DFT results

RPBE//r2SCAN+rVV10 run on HfF4(s) (C2/c), etch reaction HfF4(s) + 3 H2O(g) → HfF(OH)3(g) + 3 HF(g) (remark: only r2SCAN+rVV10 has a lab check's verdict) finished: net reaction energy per atom removed = 2.20 eV
ωB97M-V//r2SCAN+rVV10 run on NiF2(s) (P42/mnm), etch reaction NiF2(s) + HI(g) → NiFI(g) + HF(g) (remark: only r2SCAN+rVV10 has a lab check's verdict) finished: net reaction energy per atom removed = 2.79 eV
ωB97M-V//r2SCAN+rVV10 run on chlorinated m-HfO2(-111) with 9.2 Cl/nm², reaction Hf* + 4 Cl* + 2 SMe2(g) → Hf vacancy + HfCl4(SMe2)2(g) at a top Hf atom (originally bonded to 4 O and 3 Cl), 1.31 nm² surface cell (remark: not checked against measurements; includes the strain of a crowded layer; may include a rearrangement of the surface) finished: net reaction energy per atom removed = 0.08 eV
r2SCAN+rVV10 run on α-AlF3(01-12) at the hexacoordinated surface site, reaction Al* + 3 F* + 2 pyridine(g) → Al vacancy + AlF3(py)2(g) (py = pyridine) at a top Al atom (originally bonded to 6 F), 1.92 nm² surface cell (remark: not checked against measurements) finished: net reaction energy per atom removed = 2.86 eV
HSE06-D3(BJ)//r2SCAN+rVV10 run on bulk GaF3 (R-3c), etch reaction GaF3(s) + Hacnac(g) → GaF2(acnac)(g) + HF(g) (acnac = 4-iminopent-2-en-2-olate) (remark: only r2SCAN+rVV10 has a lab check's verdict) finished: net reaction energy per atom removed = 1.38 eV
rev-vdW-DF2//r2SCAN+rVV10 run on (001) SnF4, reaction Sn* + 4 F* + CH3CN(g) → Sn vacancy + SnF4(CH3CN)(g) at a top Sn atom (originally bonded to 6 F), 1.65 nm² surface cell (remark: not checked against measurements) finished: net reaction energy per atom removed = 2.56 eV
RPBE//r2SCAN+rVV10 run on LaF3(0001), reaction La* + 3 F* + Htfac(g) → La vacancy + LaF2(tfac)(g) + HF(g) (tfac = trifluoroacetylacetonate) at a top La atom (originally bonded to 9 F), 1.33 nm² cell (remark: r2SCAN+rVV10 missed its lab check on which materials etch) finished: net reaction energy per atom removed = 2.81 eV
rev-vdW-DF2//r2SCAN+rVV10 run on SrF2(111), reaction Sr* + 2 F* + 2 NH3(g) → Sr vacancy + Sr(NH2)2(g) + 2 HF(g) at a top Sr atom (originally bonded to 7 F), 1.29 nm² cell (remark: r2SCAN+rVV10 missed its lab check on which materials etch) finished: net reaction energy per atom removed = 9.53 eV